DFT results

Compound  Symmetry  System  Functional  Plasma energy of the free electrons [eV]
Y2CoSi2  C2/m  wavelength: 1064, thickness: 10  PBEsol, from the optical spectrum  2.09
Co12Mn5Y2  R-3m, no. 166  wavelength: 633, thickness: 10  r2SCAN, from the optical spectrum  2.95